Simulation summary

## CsRbHfTe$_{3}$ (space group #15)
r2SCAN+rVV10 results
calculated least direct gap with spin-orbit coupling: 1.52 eV

## Sc3FeRh4 (space group P4/mmm)
r²SCAN results
electrons per atom (filled shells, Sc 3d): 1.8
band centre from the Fermi level (filled shells, Sc 3d): -2.76 eV
electrons per atom (filled shells, Fe 3d): 6.4
band centre from the Fermi level (filled shells, Fe 3d): -4.25 eV
electrons per atom (filled shells, Rh 4d): 8.4
band centre from the Fermi level (filled shells, Rh 4d): -2.99 eV

## Sr$_{5}$InS$_{6}$ (space group #12)
r2SCAN+rVV10 shifted to the HSE06 gap results
refractive index at long wavelengths: 2.49
electronic permittivity: 6.22
refractive index at 589 nm: 2.43
birefringence at long wavelengths: 0.256
birefringence at 589 nm: 0.068
onset of direct absorption at 1 per μm: 0.82 eV

## Gd$_{4}$PtCd (space group #216)
r²SCAN results
states at the Fermi level: 0.79 per eV per atom

## RbPuCl5 (space group C2/c)
r2SCAN+rVV10 results
net magnetic moment: 0.57 μB per atom

## C$_{14}$H$_{10}$Cu$_{2}$N$_{6}$O (space group #7)
r2SCAN+rVV10 results
density: 1.77 g/cm³

## CoRuF6 (space group R-3)
r2SCAN+U results
electrons per atom (filled shells, Co 3d): 7.1
band centre from the valence band top (filled shells, Co 3d): -3.12 eV
electrons per atom (filled shells, Ru 4d): 5.6
band centre from the valence band top (filled shells, Ru 4d): -3.94 eV
electrons per atom (filled shells, F 2p): 5.6
band centre from the valence band top (filled shells, F 2p): -5.03 eV

## Mg2Zn15Ga2 (space group R-3m)
r²SCAN results
width of hyperbolic range: 0.00 eV
mean interband ε2 from 800 to 2500 nm: 92